First-principles data

[r2SCAN-D4/SMD//B3LYP-D4] the aqueous cleavage of the Si-N bond of SiF3-N(SiH3)2 (a cluster model of silicon nitride) by H2O2 (keeping its O-O bond), 3 further explicit waters, etchant at 1 mol/L, an alternative to the lowest path found, associative path (remark: this method missed its lab check; ωB97M-V's Si-N barriers are far below those from measured etch rates): largest free energy barrier at 25 °C measured from the reactants or any preceding minimum = 41.1 kJ/mol
[DFT (r2SCAN)] CoSi2 (Fm-3m), Mg on Si's site near Si on Co's site (remark: not checked against measurements): formation energy referenced to Mg substituting for Co = -0.69 eV
[rev-vdW-DF2] Ta(N(CH3)2) adsorbed on Al-terminated Al3Ta(110) precovered with 17.2 Al per nm², 1.4 nm² of surface per periodic cell (remark: the surface itself rearranges; an adsorbed state may be short-lived): net QTAIM charge on the adsorbate = -0.36 e, ΔWF on adsorption = -0.45 eV, highest harmonic vibrational frequency of the adsorbate = 3015 1/cm
[HSE06 on r2SCAN+rVV10 geometries] antipolar o-HfO2 (Pbca) with 6.25% Gd cation substitution compensated by 1.56% vacancies on the O sublattice, εxx = εyy = -3% referred to the polar phase's (111) plane, this phase's own lowest-energy orientation, one SQS realization, Hf30Gd2O63 (remark: not checked against measurements; 4f levels left out): highest occupied energy level vs. that of the ferroelectric Pca2_1 film, aligned on the anions = -0.17 eV, ΔEC relative to the polar Pca21 film (aligned at the anions) = 0.59 eV